Computed values

| formula | case | functional | d_min(Ar–Pb), q = 0 [Å] |
|---|---|---|---|
| rock-salt PbSe | Ar_i defect | hybrid DFT (HSE06) | 3.01 |